Simulation summary

| Formula | Space group | Theory | Result |
|---|---|---|---|
| Nb3Mo3CN5 | P3m1 | AM05 | near-Fermi-level density of states (DOS, window half-width ≈ 0.4 eV) 0.585 states/eV per atom; max. atomic spin moment ms 0.008 μ_B |
| NbRu3O8 | Cmmm | revPBE | volume per atom 11.2 Å3/atom |